| Compound | Space group | System | Functional | Remark | Result |
|---|---|---|---|---|---|
| Mn3CrO6 | Ia-3 | - | r2SCAN+U | - | maximum local magnetic moment 3.42 μB; saturation magnetisation μ_0M_s 1.67 T; energetic preference for ferromagnetism over the lowest-lying alternative ordering 8 meV per magnetic atom |
| LiCa3RuO6 | R-3c, rhombohedral | - | HSE | - | calculated smallest direct gap 2.89 eV; density 4.11 g/cc |
| TmSc3O6 | Pnma, orthorhombic | - | r²SCAN | 4f moments left out | magnetization M 0.0 μB/atom |
| ZrPdB | C2 | - | r²SCAN | - | atomic volume 14 A^3/atom |
| Fe2Rh | P-3m1, trigonal | j: 0.9, double counting: fixed, bands: r2scan, kelvin: 600 | r2SCAN+DMFT at 600 K with J = 0.9 eV and a fixed double counting | - | relative DMFT spectral weight of the magnetic ions at the poorer gap edge (taken as 0 for no gap or a gap set by a wide band) 0.00 % |
| W3SiN6 | P-62m, hexagonal | - | r²SCAN | - | density 10.02 g/cc; decomposition energy (negative if stable) 77 meV atom⁻¹; atomisation energy per atom 6.39 eV atom⁻¹; density of states at the Fermi energy 0.09 per eV per atom |
| FePdSb4 | P21212, orthorhombic | double counting: fixed, kelvin: 600 | PBEsol+DMFT at 600 K with a fixed double counting, paramagnetic | - | DMFT-calculated electronic gap of the paramagnet 0.0 eV; DMFT mass enhancement 1.43; DMFT electronic specific heat coefficient per formula unit 5.1 mJ/(mol K²); largest persistent on-site moment along one axis in the paramagnetic DMFT solution 0.45 μB; maximum instantaneous local moment along a single axis (DMFT) 1.77 μB |
| ZnHfRuO6 | P321 | - | r²SCAN | - | formation energy -2.0 eV atom⁻¹ |
| Hf3TaSb4(01-12) surface | R3, rhombohedral | - | r²SCAN | - | surface energy per unit area 1.2 J m-2 |
| CoRuO2(BO3) | P-3, trigonal | - | r2SCAN+U | - | atomic volume 10 A^3/atom |
| NaMnC | P4/nmm, tetragonal | - | r²SCAN | - | magnetization M 0.0 μB/atom |
| Ti14SiO30 | P-42m, tetragonal | - | r²SCAN | - | magnetization M 0.0 μB/atom |
| rubidium lead trichloride | R3m, rhombohedral | - | r2SCAN+rVV10 | - | calculated smallest direct gap 2.50 eV |
| Ca4SnBi4 | P3m1, trigonal | - | r²SCAN | - | magnetization M 0.0 μB/atom |
| YTiN | Pmmn, orthorhombic | - | r²SCAN | - | atomic volume 17 A^3/atom |
| SrCaHf2O6 | Pmc21, orthorhombic | - | r²SCAN | - | density 7.31 g/cc; decomposition energy (negative if stable) 10 meV atom⁻¹; atomisation energy per atom 7.01 eV atom⁻¹ |